Compound & Space group & Functional & Average Bader volume per K atom [Å^3] & Average Bader volume per Cr atom [Å^3] & Average Bader volume per Se atom [Å^3] \\
\hline
rhombohedral KCrSe2 & R-3m, #166 & r²SCAN & 20.8 & 11.2 & 31.1 \\